Calculated properties

defect complex of Sn_In and F near the interface of amorphous HfO₂ on amorphous In₂O₃ (0.3 Å into the amorphous In2O3 from interface 1) was studied in DFT (r2SCAN) (remark: one site in one model; a metastable level in HSE06; the glass itself may hold the carrier; its depth differs with its charge; the same calculation in HSE06 missed its lab check), where its defect level (+1/0) above E_V of a-In₂O₃ equals 0.19 eV.
W diffusion along the Σ11 (332)[1-10] symmetric tilt grain boundary in bcc Mo was studied in DFT-PBEsol (remark: the same calculation in r2SCAN missed its lab check), where its substitutional W energy relative to the most stable W site there equals 0.00 eV, its energy of the W_Mo–v_Mo pair above the most favourable W configuration there equals 1.86 eV and its energy penalty for W as an interstitial or interstitialcy relative to its most stable state there equals 2.30 eV.
Within LAK on r2SCAN geometries, an In atom (bonded to 4 O and 1 H; to 6 O without the defect; 1.99 Å from the defect) at an O vacancy holding two H (charge 0; as two H on metals; the missing O was bonded to 2 In and 1 Ga; nearest metals Ga at 1.8 Å, In at 2.1 Å, In at 2.5 Å, Ga at 3.0 Å and Zn at 3.0 Å) in amorphous phase of In-Ga-Zn-O with 2:3:1 cation stoichiometry (remark: such values missed their lab check, which had only other elements; a learned potential made the glass) is found to have a nuclear quadrupole interaction constant C_Q(¹¹⁵In) of -125 MHz.
Within r2SCAN on HSE06 geometries, an Y_Ti center in anatase titanium(IV) oxide [I4₁/amd, #141] (charge 0, spin 1/2, about C2v symmetry, nucleus: Y with 6 O at 2.12 to 2.33 Å, part of the defect, 2.33 Å from the atom with the most spin) (remark: a lower, rearranged state exists) is found to have a site spin magnetisation (Voronoi-cell integration) of -0.002 electrons.
As on Si's site next to Be on Si's site in 4H-SiC [P63mc] (4H polytype, charge -1, on the Si site with 4 C at 1.89 to 1.90 Å, atom: Be with 4 C at 1.88 to 1.91 Å, part of the defect) was studied in HSE06 ΔSCF on r2SCAN geometries (remark: such values missed their lab check, which had only other elements), where its Be 1s core-level binding energy shift relative to substitutional Be on the Si site in charge state -2 equals 0.41 eV.
The etch step (*O)SiF3 + HCl(g) → *OH + SiClF3(g) (HCl breaking the last Si-O back bond; once the site has reacted with 2 HF) on α-cristobalite SiO₂(101) with 4.9 NH₂ per nm² (1.63 nm² cell) was studied in HSE06-D3(BJ)//r2SCAN+rVV10 with a CCSD(T) cluster correction (remark: r2SCAN+rVV10 missed its lab check on barriers; a higher saddle may lie on the way; a proton is already shared or passed in the adsorbed state; the surface is metastable, as it has a lower form), where its E(TS) − E(adsorbed reactants) equals 1.93 eV.
Within a collision-limit estimate on ωB97M-V//PBE0-D3(BJ), the gas-phase reaction W(CO)5(NMe3) → W(CO)5 + NMe3 (remark: not checked against measurements) is found to have a log10 of the upper-bound first-order rate constant (s⁻¹) in the high-pressure limit at 200 °C of 2.2, a log10 of the upper-bound first-order rate constant (s⁻¹) in the high-pressure limit at 300 °C of 5.1 and a log10 of the upper-bound first-order rate constant (s⁻¹) in the high-pressure limit at 400 °C of 7.0.
Within r2SCAN + one-dimensional multiphonon theory with HSE06 coupling, a vanadium substitutional on La in A-lanthanum sesquioxide (net spin 2 μB at charge 0 and 3 μB at charge -1) (remark: one vibration describes it poorly; from an extrapolated curve; other routes probably dominate; such values missed their lab check badly, and real capture can be far faster) is found to have a direct multiphonon electron capture cross-section at 300 K, charge state 0 of 7.9e-20 cm².
Within harmonic transition-state theory on RPBE//rev-vdW-DF2, the reaction Si2Cl6* → 2 SiCl3* on Si-terminated tetragonal MoSi2(112) precovered with 3.2 N(CH3)2 per nm² (1.24 nm² cell) (remark: DFT didn't follow the whole path; may be too fast, as any rise to the separated fragments isn't counted; further bonds break past the saddle) is found to have a decadic logarithm of the reactive sticking coefficient at 300 °C in the absence of blocking by the layer of -42.7.
Hᵢ–Hᵢ in zirconium(IV) silicate [I4₁/amd, #141] (charge 0, C2 symmetry, atom: one of the defect's two H, with 1 H and 1 Zr as neighbours) was studied in DFT (r2SCAN), where its Einstein wavenumber ν̃_E in the stiffest direction with the remaining atoms held fixed equals 3171 cm^-1, its ν̃_E (intermediate-stiffness axis, all other atoms fixed) equals 997 cm^-1 and its lowest principal Einstein frequency of the atom with the rest of the lattice held fixed equals 789 cm^-1.
chemisorbed atomic I on an Ru(0001) surface carrying 1.9 × 10¹⁴ cyclohexa-1,3-diene molecules per cm² (1.59 nm² cell, chd: 1,3-cyclohexadiene) was studied in rev-vdW-DF2, where its net charge of the adsorbed species by Bader analysis equals -0.21 e, its work function shift upon adsorption equals 0.27 eV and its top harmonic vibrational frequency of the adsorbed species equals 121 cm^-1.
Mg_Ga–Be_Ga in monoclinic gallium sesquioxide (charge -1, spin 1/2, on the Ga site with 4 O at a mean 1.84 Å and the Ga site with 6 O at a mean 2.00 Å, about C1 symmetry, nucleus: O with 1 Be at 1.66 Å and 2 Ga at 1.93 Å, 2.63 Å from the atom with the most spin) was studied in DD-PBE0 on HSE06 geometries, where its ¹⁷O A_iso equals -5.57 MHz, its ¹⁷O dipolar hyperfine coupling T (A∥ = a_iso + 2T) equals -7.52 MHz, its nuclear quadrupole coupling constant of ¹⁷O equals 4.76 MHz and its site spin magnetisation (Voronoi-cell integration) equals 0.042 electrons.
Within DFT (r2SCAN), an O atom (bonded to 3 Ga; 2.82 Å from the defect) at an O vacancy (charge +2; the missing O was bonded to 2 Ga and 1 Zn; nearest metals Ga at 2.0 Å, Ga at 2.4 Å, Zn at 2.9 Å, Ga at 3.0 Å and Zn at 3.7 Å) in amorphous Ga-Zn oxide (Ga:Zn = 2:1) (remark: such values missed their lab check; a learned potential made the glass; includes a lasting rearrangement of the glass) is found to have a ¹⁷O quadrupole coupling C_Q (eQV_zz/h) of 6.22 MHz and an asymmetry η_Q of the quadrupole coupling tensor of 0.13.
Within binary-encounter-Bethe (BEB) theory on G0W0 levels//ωB97X-D3(BJ), gaseous PtCl2(CO)2 (name: dicarbonyldichloroplatinum) (remark: not checked against measurements) is found to have a total cross section for ionization by electron impact at 100 eV of 18.2 Å², a total cross section for ionization by electron impact at 200 eV of 14.8 Å², a total cross section for ionization by electron impact at 500 eV of 8.85 Å² and a total cross section for ionization by electron impact at 1000 eV of 5.41 Å².
Within r2SCAN on r2SCAN+rVV10 geometries, a surface O atom (bonded to 3 Y, and to Mo of the adsorbate; 0.1 Å above the adsorbate-free surface's top heavy atom) beside intact adsorbed MoO2Cl2 on bare bixbyite Y2O3(111) (coverage 0.52 per nm²) (remark: partly dissociated, with a bond stretched by over 18%; at best metastable, as a reacted form is lower) is found to have an O Bader charge (ground state) of -1.18 e and a Bader charge of O with the core hole (hole charge included) of -0.76 e.
Within DFT (r2SCAN), an O atom (bonded to 1 Ga and 2 Zn; 2.93 Å from the defect) at an O vacancy holding one H (charge +1; as H on metal; the missing O was bonded to 2 Ga and 1 Zn; nearest metals Zn at 1.9 Å, Ga at 2.0 Å, Ga at 3.1 Å, Zn at 3.3 Å and Zn at 3.5 Å) in non-crystalline Ga-Zn oxide of metal composition Ga:Zn = 1:1 (remark: such values missed their lab check; a learned potential made the glass) is found to have a ¹⁷O quadrupole coupling C_Q (eQV_zz/h) of 5.54 MHz and an asymmetry η_Q of the quadrupole coupling tensor of 0.19.